We ran LAK on r2SCAN geometries on an O atom (bonded to 2 In and 1 Ga; to 2 In, 1 Ga and 1 Zn without the defect; 3.00 Å from the defect) at interstitial H (charge -1; as a hydroxyl; nearest metals Ga at 2.6 Å, Ga at 2.6 Å, Zn at 3.1 Å, Zn at 3.1 Å and Zn at 3.2 Å) in amorphous InGaZnO4 (cooled at 3 K/ps) (remark: such values missed their lab check; a learned potential made the glass; metals trap two of the electrons, and in HSE06 such forms are almost never as stable as charge +1; includes a lasting rearrangement of the glass) and found that its quadrupole coupling C_Q of ¹⁷O is 5.03 MHz.